DFT results

Li2CrO4 (Cmcm), neutral O vacancy (2-fold site), 28-atom cell, from the pure elements | r²SCAN+rVV10 (remark: doubtful: it includes the strain energy of another functional's geometry) | formation energy: 3.19 eV
NbS2Se2W (#156), V_Se^× center (next to 3 W), 24-atom cell, from the pure elements | optB88-vdW (remark: doubtful: it includes the strain energy of another functional's geometry) | formation energy: 2.98 eV
ordered MoS0.5Te1.5 (#156), V_Te^× center (site 2 of 3), 24-atom cell, from the pure elements | PET-OMat-S (machine-learned potential) (remark: doubtful: it includes the strain energy of another functional's geometry) | formation energy: 2.41 eV
NbS2Se4TaW, V_Se^× center (site 2 of 4) in a sheet, 27-atom cell, from the pure elements | DFT-PBEsol | formation energy: 2.78 eV
ordered Sn0.125Si0.875 (#215), Sn_Si^× center (next to 4 Si), 32-atom cell, Si-rich | DFT-r2SCAN | formation energy: -0.27 eV
CdO6Si2Sn (#15), Sn_Cd^× center, 40-atom cell, from the pure elements | DFT-r2SCAN | formation energy: 0.99 eV
Li4Sr (#194), H_i^× center, 30-atom cell, Li-rich | vdW-DF (remark: doubtful: it includes the strain energy of another functional's geometry) | formation energy: -0.81 eV
ordered Mg0.5Zn0.5H2O2, V_H^× center (site 1 of 2) in a sheet, 20-atom cell, from the pure elements | DFT (LDA) (remark: doubtful: it includes the strain energy of another functional's geometry) | formation energy: 3.16 eV
Cl8Li6V (#225), Vac_Cl^× center (5-fold site), 30-atom cell, from the pure elements | DFT-r2SCAN | formation energy: 4.48 eV
Cd5Se6Zn (#146), V_Se^× center (site 1 of 4), 24-atom cell, from the pure elements | DFT-PBE | formation energy: 2.69 eV
BiSb3SeTe5 (#8), V_Sb^× center (site 2 of 3), 30-atom cell, from the pure elements | PBE+D3(BJ) | formation energy: 2.03 eV
TaNbVN3 (Amm2), neutral V-on-Ta antisite, 30-atom cell, from the pure elements | PET-OMat-S (machine-learned potential) | formation energy: 0.05 eV
O4ScTa (#65), Ta_Sc^× center, 24-atom cell, from the pure elements | DFT-r2SCAN (remark: doubtful: it includes the strain energy of another functional's geometry) | formation energy: 3.67 eV
wurtzite CSi, Li_i^× center, 36-atom cell, C-rich | RPBE | formation energy: 3.31 eV
ordered Ge0.5Si2.5N4 (#82), V_Si^× center (site 2 of 2), 28-atom cell, from the pure elements | PET-OMat-S (machine-learned potential) | formation energy: 9.72 eV
perovskite KNiF3 (Pm-3m), neutral K vacancy, 40-atom cell, from the pure elements | r²SCAN+rVV10 | formation energy: 5.51 eV